Calculated properties

With PET-OMat-S (machine-learned potential), we obtain for a neutral N vacancy (site 4 of 4) in In3AlN4 (P3m1) (32-atom cell, from the pure elements) a formation energy of 0.95 eV.
With SCAN, we obtain for a Zn(Ni) center (next to 4 Mn and 8 Ni) in MnPdNi₆ (P4/mmm, No. 123) (x_Zn = 16.7%) a density of states within about 0.4 eV of the Fermi level of 0.834 states/eV per atom, a spin polarisation near the Fermi level of -48.05 %, a net spin moment of the cell of 7.028 μB and a largest spin moment on one atom of 3.606 μB.
Calculations on the (010) surface of HfTiNbN3 (Imm2) (4.4 Å film) with DFT-PBE (remark: doubtful: it includes the strain energy of another functional's geometry) yield a surface energy of 1.20 J/m2.
Calculations on the (001) surface of CoF2 (P42/mnm) (4.8 Å film) with PBE+U yield a magnetic moment of 1.00 μB/atom.
Calculations on an Ag(Ru) center in Heusler TiAlRu₂ (substituted fraction x = 1/16) with DFT-PBEsol yield a substitution energy of 0.53 eV.
With DFT-PBE, we obtain for a Feᵢ⁰ center in FePCl (Pmn2₁, No. 31) (pure-element reservoirs, 24-atom supercell) a formation energy of 0.41 eV.
With optB88-vdW, we obtain for Y₂ScGaAl₂N₆ (C2, No. 5) (remark: doubtful: it includes the strain energy of another functional's geometry) a formation energy of -1.54 eV/atom.
Calculations on TaMoSe4 (P-6m2) with optB88-vdW yield a density of states within about 0.4 eV of the Fermi level of 0.372 states/eV per atom.
With SCAN, we obtain for the (110) surface of PbSn4Te5 (I4/mmm) (12.9 Å film) an electron affinity of 3.64 eV.
With PET-OMAD-S (machine-learned potential), we obtain for SnPbSi₃Ge₅ (Cm, No. 8) a bulk modulus of 60 GPa.
With DFT-PBE, we obtain for a TiSiO₄(010) slab (Cmmm, No. 65) (9.4 Å thick layer) an electron affinity of 6.67 eV.
With DFT-PBE, we obtain for YNi₂B₂C (I4/mmm, No. 139) a lattice constant a of 3.545 Å and a lattice constant c of 10.41 Å. When it is measured, a = 3.52 Å (approximate).
Calculations on a V(Hf)⁰ center (site 1 of 2) in ordered Hf₀.₇₅Zr₀.₂₅O₂ (I4̄2m, No. 121) (periodic cell with 24 atoms) with DFT-PBEsol (remark: doubtful: the moment doesn't fit the electron count, so bands are partly filled on this k-mesh) yield a net spin moment of the cell of 1.768 μB and a largest spin moment on one atom of 0.332 μB.
With DFT-HSE06, we obtain for PbZrO₃ (P4mm, No. 99) a calculated band gap of 3.21 eV.
Calculations on ordered Sc₀.₂₅In₀.₇₅N (Pm3̄m, No. 221) with DFT-PBEsol yield an elastic Debye temperature of 544.1 K.
Calculations on an InTe(101) slab (I4/mcm, No. 140) (10.8 Å thick layer) with HSEsol yield an electron affinity of 4.21 eV.